First-principles data

When the N-Ga pair (NAs–GaAs) in GaAs (charge 0, spin 1, about Cs symmetry, nucleus: As with 4 Ga at 2.44 to 2.56 Å, 3.81 Å from the atom with the most spin, mean of 2 alike) is calculated with DD-PBE0 on HSE06 geometries (remark: the ground state is unsure), the ⁷⁵As NQCC is 17.8 MHz and the atomic spin population (Voronoi partitioning) is 0.037 electrons.